First-principles data

crystal  space group  theory  remark  energy of mixing from Hg2Mg2S3Te and Sn2Mg2S3Te in the P4mm structure [meV/atom]
orthorhombic SnHgMg2S3Te  Imm2  DFT-PBEsol  doubtful: the cell and its end members may not have kept one structure  2.564